DFT results

- trigonal In3Sn2 in P-3m1: r2SCAN ΔE_f 0.04 eV atom⁻¹